First-principles data

Compound & Space group & System & Method & Result \\
\hline
Ti₂SiGe & Pmn2₁, orthorhombic & (100) slab, 7.3-Å-thick slab & DFT-LDA & workfunction 4.20 eV \\
Ga₃As₂Sb & Imm2, orthorhombic & (010) slab, 6.3-Å-thick slab & AM05 & ionization potential 4.51 eV \\